compound; case; method; remark; ⁷¹Ga QCC (C_Q) [MHz]
InGaZnO4 in a low-density amorphous state at 5.24 g/cm³; Ga atom (bonded to 4 O at 1.81 to 1.91 Å), defect-free, quenched sample 5; LAK on r2SCAN geometries; "such values missed their lab check; a learned potential made the glass"; 18.3